Calculated properties

* MnCsS2 (#2): DFT-r2SCAN largest atomic magnetic moment 3.37 μ_B, spontaneous magnetization 0.00 T
* TcFe2MnO6 (#7): r2SCAN+U largest atomic magnetic moment 4.01 μ_B, spontaneous magnetization 0.00 T, min(E_non-FM) − EFM -234 meV per magnetic atom
* BiGdI6 (#146): r2SCAN+rVV10 largest atomic magnetic moment 7.01 μ_B, spontaneous magnetization 0.24 T, min(E_non-FM) − EFM 0.0 meV per magnetic atom
* VEu2Br6 (#148): DFT-PBE largest atomic magnetic moment 6.86 μ_B, spontaneous magnetization 0.59 T, min(E_non-FM) − EFM 0.0 meV per magnetic atom
* Al2Fe3Ag5O10 (#6): DFT-r2SCAN largest atomic magnetic moment 3.55 μ_B, spontaneous magnetization 0.00 T, min(E_non-FM) − EFM -316 meV per magnetic atom
* Be2EuSrSi2 (#164): DFT-r2SCAN largest atomic magnetic moment 6.72 μ_B, spontaneous magnetization 0.67 T, absolute spin polarisation at the Fermi level 87 %, min(E_non-FM) − EFM 3 meV per magnetic atom
* MnBr2 (P-3m1): r2SCAN+rVV10 largest atomic magnetic moment 4.49 μ_B, spontaneous magnetization 0.00 T, min(E_non-FM) − EFM -4 meV per magnetic atom [expt.: ordered moment 5 μB (trigonal, for Mn, 1.35 K)]
* FeMnSiN3 (#9): DFT-r2SCAN largest atomic magnetic moment 3.59 μ_B
* Sn3Fe2S6 (#157): DFT-r2SCAN largest atomic magnetic moment 3.30 μ_B, spontaneous magnetization 0.00 T, min(E_non-FM) − EFM -441 meV per magnetic atom
* CrFeCaO4 (#74): DFT-PBE largest atomic magnetic moment 3.39 μ_B, spontaneous magnetization 0.28 T, min(E_non-FM) − EFM -272 meV per magnetic atom
* GdTe2 (#63): DFT-r2SCAN largest atomic magnetic moment 7.04 μ_B, spontaneous magnetization 0.00 T, absolute spin polarisation at the Fermi level 0.0 %, min(E_non-FM) − EFM -2 meV per magnetic atom
* CuMnCl4 (I-4): DFT-r2SCAN largest atomic magnetic moment 4.20 μ_B, spontaneous magnetization 0.28 T, min(E_non-FM) − EFM 15 meV per magnetic atom